## GaVO<sub>4</sub> in Cmcm, No. 63, Sn on the Ga site (Sn<sub>Ga</sub>), 1 in 6
HSE results
remark: doubtful: it includes the strain energy of another functional's geometry
substitution energy: 2.04 eV

## Sc<sub>3</sub>Ru<sub>2</sub>IrAl<sub>3</sub> in P-62m, No. 189
LDA results
density of states within about 0.2 eV of the Fermi level: 0.735 states/eV per atom

## Hf<sub>3</sub>Ag in Pm-3n, No. 223
r²SCAN+SOC results
density of states within about 0.4 eV of the Fermi level: 1.006 states/eV per atom

## Zr6C2NSe3 in C2/m
HISS results
density of states within about 0.4 eV of the Fermi level: 0.337 states/eV per atom

## SiO<sub>2</sub> in C2/m, No. 12, Fe on the Si site (Fe<sub>Si</sub>) (site 1 of 3), 1 in 12
r²SCAN results
calculated gap between filled and empty levels: 0.774 eV

## CdNiC<sub>2</sub>O<sub>6</sub> in R-3, No. 148, Li on the Ni site (Li<sub>Ni</sub>), 1 in 7
LDA+U results
net spin moment of the cell: 11 μB
largest spin moment on one atom: 1.715 μB

## SrBeAsH in P3m1, No. 156, (11-20) surface plane, 5.9 Å film
LDA results
ionization potential: 4.28 eV

## MgCd<sub>2</sub>ZnTe<sub>4</sub> in Cm, No. 8
GGA-PBEsol results
density: 5.288 g/cm³
mean distance to the nearest neighbour: 2.715 Å
lattice constant a: 16.71 Å
lattice constant b: 4.494 Å
lattice constant c: 7.792 Å
β of the conventional cell: 117.7 °